Computed values

Nb$_7$Pt [P4/mmm, tetragonal] / HSE / ΔH$_f$: -0.3 eV atom⁻¹
TaRh3Zn2 [P4/mmm] / r²SCAN / ΔH$_f$: -0.6 eV atom⁻¹
Mo$_4$Nb$_2$Ti [R3m, rhombohedral] / HSE (remark: doubtful: it includes the strain energy of another functional's geometry) / ΔH$_f$: -0.1 eV atom⁻¹
Hf$_2$NbTe$_6$ [P$\bar{3}$1m, trigonal] / vdW-DF3-opt2 / ΔH$_f$: -0.7 eV atom⁻¹
As$_2$La$_2$O$_2$PdZn [P$\bar{4}$m2, tetragonal] / GGA-PBEsol / ΔH$_f$: -1.9 eV atom⁻¹
AlTaY [P4/nmm, tetragonal] / r2SCAN+SOC / ΔH$_f$: -0.2 eV atom⁻¹
AgCuPd$_2$Sn$_8$ [I4/mmm, tetragonal] / r²SCAN / ΔH$_f$: -0.1 eV atom⁻¹
F$_6$RbScSn [P1, triclinic] / WC (remark: doubtful: it includes the strain energy of another functional's geometry) / ΔH$_f$: -3.1 eV atom⁻¹
CaNa$_4$Sb$_2$ [R$\bar{3}$m, rhombohedral] / HSE (remark: doubtful: it includes the strain energy of another functional's geometry) / ΔH$_f$: -0.6 eV atom⁻¹
Co7Au [Fm-3m] / HSE / ΔH$_f$: -0.1 eV atom⁻¹
GaGeNaO$_4$ [I$\bar{4}$, tetragonal] / RPA@r2SCAN / ΔH$_f$: -2.0 eV atom⁻¹
AlCa$_2$Tl$_3$ [Cm, monoclinic] / DFT-LDA / ΔH$_f$: -0.4 eV atom⁻¹
AgAuSn$_8$ [C222, orthorhombic] / optB88-vdW (remark: doubtful: it includes the strain energy of another functional's geometry) / ΔH$_f$: 0.0 eV atom⁻¹
PtS$_6$SnZr [Cm, monoclinic] / HSE06+D3(BJ) / ΔH$_f$: -1.0 eV atom⁻¹
H$_6$IrK$_2$Na [Fm$\bar{3}$m, cubic] / RPA@r2SCAN / ΔH$_f$: -0.4 eV atom⁻¹
As$_3$BIn$_4$Sb$_2$ [R3m, rhombohedral] / GGA-PBEsol / ΔH$_f$: 0.2 eV atom⁻¹
BaZn [R$\bar{3}$m, rhombohedral] / BEEF-vdW / ΔH$_f$: -0.2 eV atom⁻¹
Au$_3$NbTe$_4$ [P$\bar{4}$3m, cubic] / TM / ΔH$_f$: -0.2 eV atom⁻¹
Ba2SrAl2As4 [C2/m] / r²SCAN / ΔH$_f$: -1.2 eV atom⁻¹
Al$_2$SiTi [I4/mmm, tetragonal] / HSE / ΔH$_f$: -0.4 eV atom⁻¹
AlGaPSb [Pmc2$_1$, orthorhombic] / HSE / ΔH$_f$: -0.4 eV atom⁻¹
AgY$_3$Zn$_2$ [P$\bar{3}$m1, trigonal] / HSE / ΔH$_f$: -0.4 eV atom⁻¹
MgSnBi2 [I-42d] / r2SCAN+rVV10 / ΔH$_f$: 0.0 eV atom⁻¹
Cu$_3$Ir [Pm$\bar{3}$m, cubic] / DFT-LDA / ΔH$_f$: 0.1 eV atom⁻¹